Simulation summary

Formula, System, Theory, Remark, X-ray absorption cross-section σ at O K-edge peak 1 of 2 [Mb], Cross section at the 2nd of 2 maxima in the O K-edge NEXAFS [Mb]
a-InGaZnO4 at a low density of 5.53 g/cm³, "O atom (neighbours Ga at 1.85 Å (which has 4 O), Zn at 1.94 Å (5 O), In at 2.13 Å (6 O)), pristine, quenched model 1, 1 eV broadening, energies calibrated against the measured ZnO peak", r²SCAN with half a core hole, not checked against measurements; a learned potential made the glass, 0.98, 1.07